Crystal, Space group, System, Method, Remark, Result
zinc-blende GaAs, F-43m, Be on Ga's site next to a vacancy of Ga, HSE06, Be_Ga–v_Ga(0) can rearrange into a lower defect; the host may rearrange around Be_Ga–v_Ga(0); Be_Ga–v_Ga can rearrange into a lower defect; v_Ga can rearrange into a lower defect, binding energy (positive means attraction) for (Be_Ga-V_Ga)^{×} formed from Be_Ga′ + V_Ga^{×} + h⁺ 0.27 eV
angelellite (Fe4O3(AsO4)2), P-1, "(001) surface, ending in O over FeO, from the bulk band edges", HSE06, -, valence band maximum below the vacuum level 7.63 eV
rutile TiO2, P42/mnm, F on O's site next to Mg on Ti's site, HSE06, sensitive to the host's soft mode, binding energy (positive means attraction) for (F_O-Mg_Ti)′ formed from F_O^{•} + Mg_Ti′′ 0.24 eV
tetragonal Ba4Zr3O10, I4/mmm, "O monovacancy, 4e (0, 0, 0.07)", r2SCAN with HSE06 band edges, further charges may be stable, full width at half maximum of the emission band at room temperature for hole capture at charge +1 0.63 eV
orthorhombic BaGd2O4, Pnma, "(100) facet, outermost layer a half-occupied layer of Ba, subsurface O", r²SCAN, -, magnetization integrated within the sphere around each topmost Gd atom 6.82 μ_B
SrGd0.5Y1.5O4, Pnma, random alloy, r²SCAN, -, mean separation between nearest-neighbor gadolinium and oxygen atoms 2.32 Å; mean separation between nearest-neighbor yttrium and oxygen atoms 2.29 Å
monoclinic ZrO2, -, pair made of a Ca substitutional on Zr and a C substitutional on O, r²SCAN, the host may rearrange around C_O–Ca_Zr(+1), metastable (0/+) donor level above the valence band 2.66 eV
rorisite (CaClF), -, "(001) facet, outermost layer Cl, subsurface Ca, from the bulk band edges", r²SCAN, -, valence band maximum below the vacuum level 8.41 eV
NiFeO(PO4), Pnma, "(010) surface, ending in half a plane of Ni over O, from the bulk band edges", HSE06, -, electron affinity χ 4.13 eV
In3AlN4, Cm, "Sn on In's site, site 2a at 0.49 0 0.49", HSE06, -, (0/+) donor level above the valence band 1.40 eV; (0/+) donor level below the conduction band 0.01 eV
PtAuIn2, P-3m1, "(10-11) surface, ending in In over Au", r²SCAN, -, work function φ 4.01 eV
cubic BAs, F-43m, pair made of a Si substitutional on B and a Si substitutional on As, HSE06, -, binding energy (positive means attraction) for (Si_As-Si_B)^{×} formed from Si_As′ + Si_B^{•} 0.72 eV